Calculated properties

DFT (PBE) gives AlSi3As in Cc a density of 2.80 g/cm³, an energy above competing phases of 188 meV/atom and a cohesive energy of 4.02 eV/atom.

r2SCAN meta-GGA gives rhombohedral NaAu(CN)2 in R-3m a density of 4.48 g/cm³, an energy above competing phases of 133 meV/atom and a cohesive energy of 4.99 eV/atom.

r²SCAN+U gives rhombohedral calcium ferrate(IV) (CaFeO3) in R-3c a density of 4.46 g/cm³, an energy above competing phases of 9 meV/atom and a states at Fermi level of 0.11 per eV per atom.

r2SCAN meta-GGA gives Lu3In2Ga7O18 in Cm a density of 6.88 g/cm³ and a cohesive energy of 5.42 eV/atom.

r²SCAN+rVV10 gives SbSBr in Pnma a density of 4.83 g/cm³, an energy above competing phases of -46 meV/atom and a cohesive energy of 2.97 eV/atom. As measured, it has a density of 4.94 g/cm³ (298 K, X-ray).

r²SCAN+rVV10 predicts that tetragonal TlCu2Se2 in I4/mmm has a density of 7.86 g/cm³, an energy above competing phases of -49 meV/atom, a cohesive energy of 3.52 eV/atom and a states at Fermi level of 0.43 per eV per atom.

r²SCAN+rVV10 gives Ba(SeH)I in P212121 a density of 4.95 g/cm³ and a cohesive energy of 3.59 eV/atom.

r2SCAN meta-GGA gives cubic HfIrSn in F-43m a density of 12.81 g/cm³, a cohesive energy of 6.38 eV/atom and a states at Fermi level of 1.176 per eV per atom.

r2SCAN meta-GGA predicts that cubic LiPt2Zn in Fm-3m has a density of 14.39 g/cm³, an energy above competing phases of 7 meV/atom, a cohesive energy of 4.24 eV/atom and a states at Fermi level of 0.28 per eV per atom.

r²SCAN+rVV10 predicts that Rb2S2 in Immm has a density of 2.68 g/cm³, an energy above competing phases of 15 meV/atom and a cohesive energy of 3.04 eV/atom. When Rb2S2 (phase not stated) is measured, the density is 2.79 g/cm³.

r²SCAN+rVV10 predicts that triclinic NaSn2F5 in P-1 has a density of 4.73 g/cm³ and a cohesive energy of 4.15 eV/atom. As measured, NaSn2F5 (tetragonal) has a density of 4.24 g/cm³ (293 K).

r²SCAN+rVV10 predicts that tetragonal ZrNiH4 in I4_1/a has a density of 5.43 g/cm³, a cohesive energy of 3.62 eV/atom and a states at Fermi level of 0.063 per eV per atom.

r²SCAN+rVV10 gives hexagonal titanium monotelluride (TiTe) in P6_3/mmc a density of 6.42 g/cm³, an energy above competing phases of 44 meV/atom, a cohesive energy of 4.49 eV/atom and a states at Fermi level of 0.42 per eV per atom.

r2SCAN meta-GGA predicts that Li2MgPt in F-43m has a density of 6.38 g/cm³, a cohesive energy of 3.18 eV/atom and a states at Fermi level of 0.29 per eV per atom.

r²SCAN+rVV10 gives monoclinic BiSbO3 in P2_1/m a density of 7.35 g/cm³, an energy above competing phases of 85 meV/atom and a cohesive energy of 4.13 eV/atom.

DFT (PBE) predicts that rhombohedral boron nitride (BN) in R3m has a density of 1.75 g/cm³, an energy above competing phases of -1139 meV/atom and a cohesive energy of 7.02 eV/atom. As measured, BN (phase not stated) has a density of 2.25 g/cm³ (300 K) and a cohesive energy of 309 kcal/mol.

DFT-LDA predicts that orthorhombic Na3TlGeO4 in P2_12_12_1 has a density of 4.66 g/cm³.

optB86b-vdW predicts that trigonal GeAs4Te7 in P-3m1 has a density of 6.33 g/cm³ and an energy above competing phases of 1 meV/atom.

r2SCAN meta-GGA predicts that hexagonal Nb3GaB5 in P-62m has a density of 7.15 g/cm³, an energy above competing phases of 254 meV/atom, a cohesive energy of 6.35 eV/atom and a states at Fermi level of 0.38 per eV per atom.

r2SCAN meta-GGA gives monoclinic rubidium lithium molybdate (RbLiMoO4) in Pc a density of 3.18 g/cm³, an energy above competing phases of 5 meV/atom and a cohesive energy of 5.07 eV/atom.

r2SCAN meta-GGA predicts that hexagonal Zr6FePb2 in P-62m has a density of 8.48 g/cm³, an energy above competing phases of 12 meV/atom, a cohesive energy of 5.18 eV/atom and a states at Fermi level of 0.94 per eV per atom.

r2SCAN meta-GGA predicts that O3-NaTiS2 in R-3m has a density of 3.05 g/cm³, an energy above competing phases of -39 meV/atom, a cohesive energy of 4.52 eV/atom and a states at Fermi level of 0.26 per eV per atom.

r²SCAN+rVV10 predicts that monoclinic InCr3S6 in C2/m has a density of 4.10 g/cm³ and a cohesive energy of 4.16 eV/atom.

r²SCAN+rVV10 gives rhombohedral NaBiTe2 in R-3m a density of 6.26 g/cm³ and an energy above competing phases of -63 meV/atom.

optB86b-vdW gives monoclinic (HF)2(NOF3) in Pm a density of 1.97 g/cm³ and an energy above competing phases of -53 meV/atom.

DFT (PBEsol) predicts that hexagonal Zr2BCl in P6_3/mmc has a density of 5.78 g/cm³ and a states at Fermi level of 0.23 per eV per atom.

r2SCAN meta-GGA predicts that Y2Pd2In in Cmmm has a density of 7.45 g/cm³, an energy above competing phases of 26 meV/atom, a cohesive energy of 4.66 eV/atom and a states at Fermi level of 0.46 per eV per atom.

r2SCAN meta-GGA gives rhombohedral RhCuH2 in R-3m a density of 8.19 g/cm³, a cohesive energy of 3.46 eV/atom and a states at Fermi level of 0.244 per eV per atom.

r2SCAN meta-GGA gives orthorhombic cesium lead fluoride (CsPbF3) in Pnma a density of 5.93 g/cm³ and a cohesive energy of 3.93 eV/atom. In experiments on CsPbF3 (Pm-3m), the density is 6 g/cm³.

r2SCAN meta-GGA gives tetragonal Li3PbSn2 in P4/mmm a density of 6.01 g/cm³, an energy above competing phases of 16 meV/atom, a cohesive energy of 2.66 eV/atom and a states at Fermi level of 0.32 per eV per atom.

r2SCAN meta-GGA gives YbRhIn5 in P4/mmm a density of 8.87 g/cm³, an energy above competing phases of -26 meV/atom, a cohesive energy of 3.30 eV/atom and a states at Fermi level of 0.38 per eV per atom.

r²SCAN+rVV10 gives trigonal RbSn2F3 in P-3m1 a density of 5.19 g/cm³, an energy above competing phases of 274 meV/atom, a cohesive energy of 3.75 eV/atom and a states at Fermi level of 0.14 per eV per atom.